compound & symmetry & functional & result & lab value \\
\hline
monoclinic CaPbSn2S4 & P2/m & r2SCAN+rVV10 shifted to the HSE06 gap & refractive index at 589 nm (along b) 4.10; refractive index at 589 nm (at 49° from a) 4.19; refractive index at 589 nm (at 30° from c) 4.23 & - \\
orthorhombic NbF5 & Pnma & r2SCAN+rVV10 shifted to the HSE06 gap & refractive index at 589 nm (along a) 1.55; refractive index at 589 nm (along b) 1.60; refractive index at 589 nm (along c) 1.53 & - \\
tetragonal CeCd(AsO4)2 & I-4m2 & r2SCAN shifted to the HSE06 gap & refractive index at 589 nm (across c) 2.03; refractive index at 589 nm (along c) 2.16 & - \\
orthorhombic CeAmZr2O7 & Imma & r2SCAN+U shifted to the HSE06 gap & refractive index at 589 nm (along a) 2.14; refractive index at 589 nm (along b) 2.14; refractive index at 589 nm (along c) 2.15 & - \\
trigonal TlScGeI6 & P312 & r2SCAN+rVV10 shifted to the HSE06 gap & refractive index at 589 nm (across c) 2.63; refractive index at 589 nm (along c) 2.50 & - \\
rhombohedral Ca2Mg(NO3)6·12H2O & R-3 & r2SCAN+rVV10 shifted to the HSE06 gap & refractive index at 589 nm (across c) 1.57; refractive index at 589 nm (along c) 1.55 & - \\
orthorhombic CsRbAgSb & Ama2 & r2SCAN+rVV10 shifted to the HSE06 gap & refractive index at 589 nm (along a) 3.40; refractive index at 589 nm (along b) 3.68; refractive index at 589 nm (along c) 2.81 & - \\
CsAgCu2S2 & C2/m & r2SCAN+rVV10 shifted to the HSE06 gap & refractive index at 589 nm (perpendicular to the ab plane) 2.13; refractive index at 589 nm (along a) 2.42; refractive index at 589 nm (along b) 2.49 & - \\
KTlTcCl6 & P-31c & r2SCAN+rVV10 shifted to the HSE06 gap & refractive index at 589 nm (across c) 2.08; refractive index at 589 nm (along c) 2.07 & - \\
tetragonal Ba4BiTe2Cl & I4/mmm & r2SCAN shifted to the HSE06 gap+SOC & refractive index at 589 nm (across c) 2.78; refractive index at 589 nm (along c) 2.62 & - \\
hexagonal Ca5(PO4)3Cl & P6_3/m & r2SCAN shifted to the HSE06 gap & refractive index at 589 nm (across c) 1.70; refractive index at 589 nm (along c) 1.71 & refractive index 1.6684 (chlorapatite, hexagonal, at 589 nm, in the basal plane, synthetic), refractive index 1.6675 (chlorapatite, hexagonal, at 589 nm, along c, synthetic) \\
Rb2CuCoF6 & Cmmm & r2SCAN+U shifted to the HSE06 gap & refractive index at 589 nm (along a) 1.66; refractive index at 589 nm (along b) 1.54; refractive index at 589 nm (along c) 1.65 & - \\
trigonal PbAlIO6 & P312 & r2SCAN shifted to the HSE06 gap & refractive index at 589 nm (across c) 2.01; refractive index at 589 nm (along c) 2.04 & - \\
shirokshinite (KNaMg2Si4O10F2) & - & r2SCAN shifted to the HSE06 gap & refractive index at 589 nm (along b) 1.53; refractive index at 589 nm (at 5° from a) 1.53; refractive index at 589 nm (nearly perpendicular to the ab plane) 1.54 & - \\
Y2NiMnO6 & P21/c & r2SCAN+U shifted to the HSE06 gap & refractive index at 589 nm (at 17° from c) 2.38; refractive index at 589 nm (at 18° from a) 2.41; refractive index at 589 nm (along b) 2.44 & - \\
monoclinic Ag3HBr4 & P2_1 & r2SCAN+rVV10 shifted to the HSE06 gap & refractive index at 589 nm (at 9° from a) 2.11; refractive index at 589 nm (along b) 2.21; refractive index at 589 nm (nearly perpendicular to the ab plane) 2.24 & - \\